Compound; Functional; Remark; G_ads (harmonic), 10 Pa, 200 °C [eV]; G_ads (harmonic), 10 Pa, 300 °C [eV]; G_ads (harmonic), 10 Pa, 400 °C [eV]
HCHO adsorbed on Mo(111); rev-vdW-DF2; this method missed its lab check on binding energies; -0.93; -0.68; -0.42
CH3C(CH3)NH(ads) on nitrogen-terminated ε-TaN(10-11); rev-vdW-DF2; this method missed its lab check on binding energies; -1.58; -1.29; -1.00
MoOCl3 on Si-terminated h-MoSi2(10-11); RPBE//rev-vdW-DF2; "the same calculation in rev-vdW-DF2 missed its lab check on binding energies; some starts fell apart, so it may be short-lived"; 0.21; 0.53; 0.83
NH3 on Ru(10-11); RPBE//rev-vdW-DF2; the same calculation in rev-vdW-DF2 missed its lab check on binding energies; 0.38; 0.59; 0.80